Task: estimate the DFT-PBEsol result for NbAu4 in I4/mmm (remark: without LO-TO splitting).
Answer: maximum zone-center phonon frequency (no LO-TO splitting) 208 cm⁻¹

Task: estimate the DFT-PBEsol result for rhombohedral Cr8Ru5 in R-3m (remark: without LO-TO splitting).
Answer: maximum zone-center phonon frequency (no LO-TO splitting) 404 cm⁻¹

Q: What does DFT-PBEsol give for monoclinic V2Se3 in Cm (remark: without LO-TO splitting)?
A: The maximum zone-center phonon frequency (no LO-TO splitting) is 343 cm⁻¹.

Task: estimate the PET-OMAD-S (machine-learned potential) result for orthorhombic Ag2TeS2Se in Cmc2_1 (remark: without LO-TO splitting).
Answer: maximum zone-center phonon frequency (no LO-TO splitting) 318 cm⁻¹

Q: What does PET-OMAD-S (machine-learned potential) give for tetragonal NbW2Mo4 in I4mm (remark: without LO-TO splitting)?
A: The maximum zone-center phonon frequency (no LO-TO splitting) is 256 cm⁻¹.

Q: What does DFT-PBEsol give for tetragonal Ge3Si2C in I-4m2 (remark: without LO-TO splitting)?
A: The maximum zone-center phonon frequency (no LO-TO splitting) is 536 cm⁻¹.

Task: estimate the PET-OMat-S (machine-learned potential) result for Ni2InTe in Pbcm (remark: without LO-TO splitting).
Answer: maximum zone-center phonon frequency (no LO-TO splitting) 247 cm⁻¹

Task: estimate the PET-OMat-S (machine-learned potential) result for monoclinic VNbO4 in C2/m (remark: without LO-TO splitting).
Answer: maximum zone-center phonon frequency (no LO-TO splitting) 839 cm⁻¹

Q: What does DFT-PBEsol give for hexagonal Ni2Sn3 in P6_3/mmc (remark: without LO-TO splitting)?
A: The maximum zone-center phonon frequency (no LO-TO splitting) is 218 cm⁻¹.

Q: What does SevenNet-0 (machine-learned potential) give for orthorhombic MnAu5Cu6 in Immm (remark: without LO-TO splitting)?
A: The maximum zone-center phonon frequency (no LO-TO splitting) is 178 cm⁻¹.

Task: estimate the MACE-MPA-0 (machine-learned potential) result for rhombohedral Al5P3AsSb in R3m (remark: without LO-TO splitting).
Answer: maximum zone-center phonon frequency (no LO-TO splitting) 440 cm⁻¹

Task: estimate the PET-OMat-S (machine-learned potential) result for orthorhombic LaYCo2 in Amm2 (remark: without LO-TO splitting).
Answer: maximum zone-center phonon frequency (no LO-TO splitting) 211 cm⁻¹

Q: What does PET-OMat-S (machine-learned potential) give for ZrTi3C2S2 in P3m1 (remark: without LO-TO splitting)?
A: The maximum zone-center phonon frequency (no LO-TO splitting) is 598 cm⁻¹.

Q: What does DFT-PBEsol give for tetragonal ZrAuCu in I4mm (remark: without LO-TO splitting)?
A: The maximum zone-center phonon frequency (no LO-TO splitting) is 212 cm⁻¹.

Q: What does DFT-PBEsol give for hexagonal Nb3CN2 in P-62m (remark: without LO-TO splitting)?
A: The maximum zone-center phonon frequency (no LO-TO splitting) is 627 cm⁻¹.

Task: estimate the MACE-MPA-0 (machine-learned potential) result for Hf4NbN4 in I4/m (remark: without LO-TO splitting).
Answer: maximum zone-center phonon frequency (no LO-TO splitting) 511 cm⁻¹

Q: What does DFT-PBEsol give for tetragonal SrRuGa in P4/nmm (remark: without LO-TO splitting)?
A: The maximum zone-center phonon frequency (no LO-TO splitting) is 248 cm⁻¹.

Task: estimate the DFT-PBEsol result for tetragonal SrY4In5 in P4/mmm (remark: without LO-TO splitting).
Answer: maximum zone-center phonon frequency (no LO-TO splitting) 155 cm⁻¹

Q: What does DFT-PBEsol give for SnGe4S4Te in R3m (remark: without LO-TO splitting)?
A: The maximum zone-center phonon frequency (no LO-TO splitting) is 251 cm⁻¹.

Task: estimate the SevenNet-0 (machine-learned potential) result for trigonal Fe5Ge in P-3m1 (remark: without LO-TO splitting).
Answer: maximum zone-center phonon frequency (no LO-TO splitting) 234 cm⁻¹

Q: What does Stillinger-Weber (force field) give for CdZn4S3Te2 in Imm2 (remark: without LO-TO splitting)?
A: The maximum zone-center phonon frequency (no LO-TO splitting) is 436 cm⁻¹.

Task: estimate the DFT-PBEsol result for trigonal PbRu2O6 in P-31m (remark: without LO-TO splitting).
Answer: maximum zone-center phonon frequency (no LO-TO splitting) 615 cm⁻¹

Q: What does DFT-PBEsol give for monoclinic Ba2MnB2O6 in C2/m (remark: not the ground state; without LO-TO splitting)?
A: The maximum zone-center phonon frequency (no LO-TO splitting) is 1201 cm⁻¹.

Task: estimate the DFT-PBEsol result for tetragonal FeCo5Ni2 in I4/mmm (remark: without LO-TO splitting).
Answer: maximum zone-center phonon frequency (no LO-TO splitting) 286 cm⁻¹